First-principles data

a single Mo adatom on Ta(110) with Ru in a quarter of its top layer was studied in transition-state theory on PBEsol with r²SCAN+rVV10's prefactor (remark: not checked against measurements; the added element's arrangement is assumed), where its k_hop per path along the easiest direction (T = 25 °C) equals 1.3e-11 s⁻¹, its k_hop per path along the easiest direction (T = 100 °C) equals 7.3e-07 s⁻¹, its k_hop per path along the easiest direction (T = 250 °C) equals 0.19 s⁻¹ and its k_hop per path along the easiest direction (T = 400 °C) equals 190 s⁻¹.